With DFT (r2SCAN), we obtain for an O atom (neighbours Ga at 1.89 Å (which has 5 O), Zn at 2.05 Å (4 O), Zn at 2.10 Å (5 O), In at 2.19 Å (4 O)) in a-InGaZnO4 cooled at a rate of 3 × 10¹² K/s (undefected host, quenched structure no. 7) (remark: not checked against measurements; a learned potential made the glass) an O 1s binding energy shift in the initial-state approximation, relative to the O mean in the pristine film of 0.16 eV. Calculations on the As_{Si}-As_{Si} associate in alpha-quartz silicon dioxide (P3221) (charge +1, spin 1/2, about C1 symmetry, nucleus: O with 1 Si at 1.65 Å and 1 As at 1.78 Å, 1.78 Å from the atom with the most spin) with hybrid DFT (HSE06) (remark: this charge is never the stable one) yield a principal component of A(¹⁷O) with the smallest absolute value of -20.6 MHz, a ¹⁷O A-tensor eigenvalue of intermediate magnitude of -21.1 MHz, a largest-magnitude principal value of the ¹⁷O hyperfine tensor of -144 MHz and a core correction A1c to the ¹⁷O Fermi-contact hyperfine coupling of 33.6 MHz.